Computed values

optB88-vdW predicts that Heusler Rh2MnGe [No. 225] has a Rh spin magnetic moment m_s of 0.00 Bohr magnetons and a Mn spin magnetic moment m_s of 3.54 Bohr magnetons.

r2SCAN+D4 predicts that rock salt TiN has an E_form of -2.0 eV/atom. Experimentally, TiN (Fm-3m) has a formation enthalpy of -332.2 kJ/mol (rock-salt, 298 K).

SCAN gives scheelite-type PbWO4 an a of 5.462 angstrom and a c-axis lattice parameter of 12.007 angstrom. Experimentally, PbWO4 (I41/a) has a = 5.45, c = 12.03 Å (H0_4).

revPBE predicts that 1T-ZrSe2 [No. 164] (remark: it relaxed far from the starting structure) has a V/N of 38 Å3/atom.